r2SCAN shifted to the HSE06 gap gives NaO₆UV (#14) a n(589 nm) at 40° from c of 2.01, a b-axis refractive index at 589 nm of 2.04 and a real part of the refractive index at 589 nm with the electric field 32° off the a axis of 2.08.

r2SCAN+rVV10 shifted to the HSE06 gap gives C13H15Cl2NO2 (P-1) a real part of the refractive index at 589 nm with the electric field 27° off the a axis of 1.58, a refractive index for 589 nm light polarised at an angle of 27° to the b-axis of 1.85 and a n(589 nm) at 39° from c of 2.66.

r2SCAN shifted to the HSE06 gap gives SrMg3SnN4 (I41/a) a real part of the refractive index at 589 nm with the electric field perpendicular to c of 2.43 and a refractive index along the c axis at 589 nm of 2.38.

r2SCAN+U+rVV10 shifted to the HSE06 gap predicts that C₂H₆MnO₆S (#70) has a real part of the refractive index for E ∥ a at 589 nm of 1.65, a b-axis refractive index at 589 nm of 1.60 and a refractive index along the c axis at 589 nm of 1.61.

r2SCAN shifted to the HSE06 gap predicts that MnMoN2 (Pbcm) has a real part of the refractive index for E ∥ a at 589 nm of 4.89, a b-axis refractive index at 589 nm of 4.87 and a refractive index along the c axis at 589 nm of 4.31.

r2SCAN shifted to the HSE06 gap predicts that Ca2MnGaS5 (Cmc21) has a real part of the refractive index for E ∥ a at 589 nm of 1.89, a b-axis refractive index at 589 nm of 2.50 and a refractive index along the c axis at 589 nm of 2.27.

r2SCAN+rVV10 shifted to the HSE06 gap predicts that AgBrSSr (#166) has a real part of the refractive index at 589 nm with the electric field perpendicular to c of 2.22 and a refractive index along the c axis at 589 nm of 2.18.

r2SCAN shifted to the HSE06 gap gives Ca₃In₂O₁₈Se₆ (#167) a real part of the refractive index at 589 nm with the electric field perpendicular to c of 1.88 and a refractive index along the c axis at 589 nm of 1.77.